Calculated properties

Compound & System & Functional & Remark & Result \\
\hline
near-interface V_Ga for SiO$_2$ on polar-face Al$_{0.25}$Ga$_{0.75}$N & in Al$_{0.25}$Ga$_{0.75}$N, 3.9 Å from interface 2 (Al$_{0.25}$Ga$_{0.75}$N (000$\bar{1}$), N face, against SiO$_2$), 4 N neighbours & DFT-HSE06 & one site in one model; the defect moves or rebonds away from this site; this method missed its lab check & isotropic HFCC (14N) of the atom with the largest spin population, charge state +2 52.3 MHz \\
Al_Si defect near the interface of Si$_3$N$_4$ with the polar faces of Al$_{0.25}$Ga$_{0.75}$N & 2.6 Å into the a-Si$_3$N$_4$ layer from interface 1 with the (0001) metal face of Al$_{0.25}$Ga$_{0.75}$N, bonded to 4 N & DFT-HSE06 & one site in one model; the defect moves or rebonds away from this site; this method missed its lab check & isotropic HFCC (14N) of the atom with the largest spin population, charge state 0 32.4 MHz \\